DFT results

polar orthorhombic (Pca21) HfO2, (011) film at +3% biaxial strain
functional: r²SCAN+rVV10
average AIM (Bader) charge of Hf: 2.74 e
average AIM (Bader) charge of O: -1.37 e

Hf0.5Zr0.5O2 in the centrosymmetric, antipolar orthorhombic Pbca structure, clamped to the polar phase's (111) plane at +3% biaxial strain, in its own lowest orientation, one quasi-random Hf16Zr16O64 cell
functional: r²SCAN+rVV10
average AIM (Bader) charge of Hf: 2.74 e
average AIM (Bader) charge of Zr: 2.69 e
average AIM (Bader) charge of O: -1.36 e